Q: What does HSE06 give for the neutral V(Hg) defect (site 2 of 2) in ordered Cd0.25Hg0.75Te (P-4m2, No. 115) (simulation box of 32 atoms) (remark: doubtful: the run may have ended in a false, metastable or unconverged electronic or spin state)?
A: The computed largest gap near E_F is 0.520 eV and the computed occupied-unoccupied gap is 0.000 eV.

Task: estimate the r2SCAN result for Bi2 F2 O1 S1 (Pmc2_1, No. 26).
Answer: computed largest gap near E_F 2.831 eV and computed occupied-unoccupied gap 2.831 eV

Task: estimate the HSE06 result for Ag1 O3 Te1 (P2_1/m, No. 11).
Answer: computed largest gap near E_F 2.780 eV and computed occupied-unoccupied gap 2.780 eV

Q: What does LDA give for the As(P) defect in P1 Rb1 Zn1 (P6_3/mmc, No. 194) (1-in-18 replacement)?
A: The computed largest gap near E_F is 0.478 eV and the computed occupied-unoccupied gap is 0.478 eV.